| formula | space group | case | functional | density of electronic states g(E) within roughly 0.4 eV on either side of the Fermi level [states/eV per atom] |
|---|---|---|---|---|
| ZrMoN2 | P-3m1 | P-3m1 order with 8% unlike pairs | MS2 | 0.433 |
| ZrNb5N6 | C2/m | - | PW91 | 0.453 |